DFT results

At the MACE-MPA-0 (machine-learned potential) level, CoAg₂Cu₂ [R3m] shows a V/N of 14 Å³/atom.
At the GGA-PBEsol level, VFeC [P3m1] shows a ΔHf of -0.2 eV atom⁻¹.